DFT (LDA) predicts that Sr$_2$Mn$_2$OTe$_2$F$_2$ (space group I4/mmm, no. 139) (on the lattice of Sr2Mn2OSe2F2) has a density of states N(E) averaged over approximately E$_F$ ± 0.2 eV of 0.204 states/eV per atom and a largest single-site spin moment (m$_{max}$) of 3.817 μ_B.
DFT (LDA) predicts that Cu3AsS4 (space group P-43m) has a density of states N(E) averaged over approximately E$_F$ ± 0.2 eV of 0.281 states/eV per atom.